Calculations on Sc3AgIr2 [P-3m1] with DFT-PBEsol yield an atomic volume of 17.1 Å³ per atom.